| crystal | symmetry | system | method | remark | result |
|---|---|---|---|---|---|
| cubic perovskite SrSiO3 | - | under uniaxial strain of +1.5% in the [110] direction | r2SCAN+rVV10 | - | energy relative to the unstrained cell 2.838 meV/atom; uniaxial stress, positive in tension 5.998 GPa |
| Al2Ru | I4/mmm | [001] axis strained by +2.25%, remaining dimensions unchanged | N12 | - | energy relative to the unstrained cell 5.238 meV/atom; uniaxial stress, positive in tension 5.390 GPa |
| Zr2CaTeO8 | Cmmm | -1.5% equibiaxial strain in (001) | GGA-PBEsol | - | energy relative to the unstrained cell 5.574 meV/atom; mean in-plane stress, positive in tension -4.737 GPa |
| ZnCaSrAs2 | Cmc21 | +1.6% equibiaxial strain in (100) | PET-OMAD-S (machine-learned potential) | - | energy relative to the unstrained cell 3.036 meV/atom; mean in-plane stress, positive in tension 1.224 GPa |
| RbNaS | P4/nmm | -0.5% uniaxial strain along [001] | r²SCAN | - | energy relative to the unstrained cell 0.076 meV/atom; uniaxial stress, positive in tension -0.124 GPa |
| ScYRb2Se4 | P2/m | under uniaxial strain of +2.4% in the [001] direction | GGA-PBEsol | - | energy relative to the unstrained cell 3.073 meV/atom; uniaxial stress, positive in tension 1.435 GPa |
| ordered Sr0.5Ca0.5O2 | C2 | +3% (001) biaxial strain, out-of-plane dimension fixed | DFT-LDA | - | energy relative to the unstrained cell 15.96 meV/atom; mean in-plane stress, positive in tension 6.031 GPa |
| R-Nb2O5 | - | [010] axis strained by +2%, remaining dimensions unchanged | GGA-PBEsol | - | energy relative to the unstrained cell 5.189 meV/atom; uniaxial stress, positive in tension 5.919 GPa |
| γ-TeO2 | P212121 | +3% shear strain between [010] and [001] | PET-OMat-S (machine-learned potential) | - | energy relative to the unstrained cell 1.768 meV/atom; shear stress 1.108 GPa |
| CdSbO2F | P21/m | +1% equibiaxial strain in (100) | SevenNet-l3i5+D3(BJ) (machine-learned potential) | - | energy relative to the unstrained cell 1.162 meV/atom; mean in-plane stress, positive in tension 1.184 GPa |
| Al3Ni5 | Cmmm | +1% equibiaxial strain in (100) | PET-OMat-S (machine-learned potential) | - | energy relative to the unstrained cell 1.083 meV/atom; mean in-plane stress, positive in tension 1.450 GPa |
| SnSi2Ge3 | Cm | +2% biaxial strain in the (001) plane, other dimensions held | GFN1-xTB (tight binding) | - | energy relative to the unstrained cell 9.848 meV/atom; mean in-plane stress, positive in tension 3.057 GPa |
| SnCdAsSb | R3m | under uniaxial strain of +1.5% in the [0001] direction | HSE12 | - | energy relative to the unstrained cell 1.496 meV/atom; uniaxial stress, positive in tension 0.993 GPa |
| TaCr2 | Fd-3m | +2.25% biaxial strain in the (111) plane, other dimensions held | r²SCAN | doubtful | energy relative to the unstrained cell 23.73 meV/atom |
| SC16 GaAs | - | +2.25% equibiaxial strain in (111) | CHGNet 0.3.0+D3(BJ) (machine-learned potential) | - | energy relative to the unstrained cell 4.041 meV/atom; mean in-plane stress, positive in tension 1.148 GPa |
| SnHgCuNaSe4 | I-4 | +2.4% equibiaxial strain in (110) | r²SCAN | - | energy relative to the unstrained cell 7.537 meV/atom; mean in-plane stress, positive in tension 1.813 GPa |